- (010)-oriented MoBa<sub>3</sub>O<sub>6</sub> surface in C2/m, 6.0 Å film: BEEF-vdW ionization potential (IP) 4.58 eV
- Mg3Zn3S5Se in P1: r²SCAN+D3(BJ) (remark: doubtful: it includes the strain energy of another functional's geometry) Zn<sub>6</sub>S<sub>5</sub>Se–Mg<sub>6</sub>S<sub>5</sub>Se mixing energy (R3 endmembers as reference) 9.701 meV atom⁻¹
- MoTiZr<sub>3</sub>C<sub>5</sub> in Cm, neutral O interstitial (O<sub>i</sub>), 30-atom cell, from the pure elements: r2SCAN meta-GGA (remark: doubtful: it includes the strain energy of another functional's geometry) formation enthalpy 0.89 eV
- InSiTe<sub>3</sub>, neutral Te vacancy (V<sub>Te</sub>) in a sheet, 30-atom cell: DFT-LDA (remark: doubtful) ionization potential (IP) 5.46 eV
- Sn<sub>3</sub>Ge<sub>13</sub> in Cm, In at the Sn position (In<sub>Sn</sub>) (site 1 of 3), 1 in 6: r2SCAN meta-GGA lattice parameter a 14.25 Å, lattice parameter b 8.294 Å, c-axis length 7.184 Å, doped-site bond distance d<sub>avg</sub>, averaged over the 4 nearest neighbours 2.623 Å, atomic volume change ΔΩ/Ω<sub>0</sub> -0.131 %
- Au3Ag4In2 in C2/m: OFR2 (remark: doubtful: it includes the strain energy of another functional's geometry) heat of formation -0.12 eV/atom
- FeIr2Pt in I-4m2, (100) surface, 7.6 Å film: BLYP average DOS within approximately ±0.2 eV of the Fermi level 1.125 states/eV per atom, spin polarization near the Fermi level -15.56 %, maximum local spin moment 3.117 μB
- (110)-oriented CuAg<sub>9</sub> surface in P4/m, 4.5 Å film: DFT-LDA (remark: doubtful: the k-mesh, or the interpolation on it, may be too coarse) work function 4.32 eV